According to r²SCAN+rVV10, a perovskite BaZrO₃ supercell of 8 formula units with 1 Ba replaced by La and another 1 by Li (lowest arrangement found, stress-free, space group Pm) (remark: not checked against measurements) has a mean bond length of Ba of 2.908 Å, a shortest bond of Ba of 2.693 Å, an effective coordination number of Ba of 11.0, a largest displacement of Ba from its ideal site of 0.11 Å, a mean bond length of Li of 2.001 Å and a shortest bond of Li of 1.964 Å.